Simulation summary

Task: estimate the r2SCAN with spin-orbit coupling result for Na2Sr2Th3N6 (R-3m).
Answer: Rashba character of the spin texture around the conduction band minimum in r²SCAN 0.00 % and r2SCAN VBM valley splitting 0.000 meV

Task: estimate the r2SCAN result for γ-MoNi3.
Answer: crystal density 9.79 g/cm³, energy relative to the most stable decomposition products -15 meV/atom, E_coh 4.95 eV atom⁻¹ and total DOS at the Fermi energy 0.75 per eV per atom

Q: What does r2SCAN give for LiSbO3 (Pnna)?
A: The crystal density is 5.42 g/cm³, the energy relative to the most stable decomposition products is -51 meV/atom and the E_coh is 4.38 eV atom⁻¹.

Task: estimate the PBEsol result for PbZn6Pd7F42 (R-3).
Answer: G 23 GPa and Young's modulus 56 GPa

Q: What does HSE06 give for CsSrTaO4 (Pnma)?
A: The theoretical direct band gap is 5.38 eV.

Task: estimate the r2SCAN result for WCoP (Pnma).
Answer: volume per atom 11.9 Å³ per atom

Q: What does HSE06 give for LiMg2InTe4 (I-42m)?
A: The theoretical direct band gap is 2.67 eV and the theoretical band gap with SOC is 2.39 eV.

Q: What does r2SCAN give for Sc4O4N (R-3m)?
A: The theoretical band gap is 0.00 eV.

Task: estimate the r2SCAN result for Ti24Nb25Ge23 (Pm).
Answer: volume per atom 16.9 Å³ per atom

Task: estimate the r2SCAN result for Pb3Hf2O10 (Pca21).
Answer: volume per atom 13.1 Å³ per atom

Q: What does HSE06 give for ZnAu2SnS4 (I-4)?
A: The theoretical direct band gap is 0.48 eV and the theoretical band gap with SOC is 0.38 eV.

Task: estimate the HSE06 result for AlRhBr2Cl4 (C2/c).
Answer: theoretical band gap 3.21 eV

Task: estimate the r2SCAN+rVV10 result for CsTaO3 (C2/m).
Answer: bulk modulus 75 GPa

Task: estimate the HSE06 result for LiCd2AlTe4 (I-42m).
Answer: volume per atom 32.6 Å³ per atom

Q: What does r2SCAN+rVV10 give for GeSb2Te (R3m)?
A: The net magnetization is 0.00 μB per atom.

Q: What does r2SCAN give for the (010) surface of Fe7Co11 (Cmmm) (slab: large)?
A: The oxygen adsorption energy calculated with the r²SCAN functional is -0.40 eV.